Calculated properties

compound; space group; case; theory; remark; result
In2SeS; Cm; -; PBE+D3(BJ); -; "lattice constant a 20.54 Å; lattice constant b 3.961 Å; lattice constant c 8.511 Å; density 5.096 g/cm³; mean distance to the nearest neighbour 2.578 Å; β of the conventional cell 105.9 °"
NaLi₃C₂O₆; No. 12; -; r²SCAN; doubtful; hole mass (harmonic mean over directions) 3.112 m_e
SrRuO₃ (SRO); No. 74; substitutional potassium on the strontium site, on 1 of 6 sublattice sites; r²SCAN; doubtful: it includes the strain energy of another functional's geometry; substitution energy 3.1 eV
2H-WSSe; No. 186; sheet, 1-layer slab; r²SCAN; doubtful; ionization potential 6.0 eV
Be₂Si₂AsP₃; No. 6; -; GGA-PBEsol; -; volume 17 Å³/atom
HfGeO₄ (hafnium germanate); No. 65; (100) surface, slab thickness = 9.7 Å; r²SCAN; -; ionization potential 8.0 eV
HfW₂MoN₄; No. 6; -; PET-OMat-S (machine-learned potential); -; "transverse speed of sound in a polycrystal 3.610 km/s; elastic Debye temperature 544.0 K"
rock salt calcium selenide(001) slab; -; slab thickness = 14.9 Å; RPBE; doubtful: it includes the strain energy of another functional's geometry; surface energy 0.3 J/m2